DFT results

zinc-blende ZnS, Mo on the Zn site by r²SCAN (remark: the spin is unsure) -> unpaired-electron count n_unp at a net charge of +2 2, unpaired-electron count n_unp at a net charge of -2 4, μ_Mo in the PAW sphere at defect charge state q = +2 1.61 μB, μ_Mo in the PAW sphere at defect charge state q = -2 3.02 μB
rhombohedral Sb2Te3 (R-3m), Co on Sb's site by r2SCAN+rVV10 -> unpaired-electron count n_unp at a net charge of -1 3, unpaired-electron count n_unp at a net charge of -2 2, μ_Co in the PAW sphere at defect charge state q = -1 2.30 μB, μ_Co in the PAW sphere at defect charge state q = -2 1.81 μB